DFT results

[rev-vdW-DF2] reaction MoCp2* + O* → Mo(cyclo[CCHCHCHCH])(Cp)* + OH* on Mo(110) (remark: this method puts whole depositions too far uphill): ΔE_rxn (species adsorbed separately) = 0.51 eV
[r2SCAN+rVV10] bare Ru(0001) surface, reaction SiMe2(tBu)(NMe2) → SiMe2(tBu)* + NMe2* (SiMe2(tBu)(NMe2) = (tert-butyl)(dimethylamino)dimethylsilane), slab cell with a surface area of 1.01 nm² (remark: not checked against measurements): annealed-surface reaction energy, separated reactants to adsorbed products = -2.34 eV